Calculated properties

Task: estimate the HSE06 on r²SCAN geometries result for an O atom (bonded to 2 In, 1 Ga and 1 Zn; 3.39 Å from the defect) at an O vacancy holding one H (charge -1; as H on metal; the missing O was bonded to 1 In, 1 Ga and 1 Zn; nearest metals Zn at 1.6 Å, Ga at 2.1 Å, In at 2.7 Å, In at 3.6 Å and In at 3.7 Å) in low-density amorphous InGaZnO₄ (5.24 g/cm³) (remark: such values missed their lab check; a learned potential made the glass; metals trap two of the electrons, and in HSE06 such forms are almost never as stable as charge +1; includes a lasting rearrangement of the glass).
Answer: ¹⁷O C_Q 2.33 MHz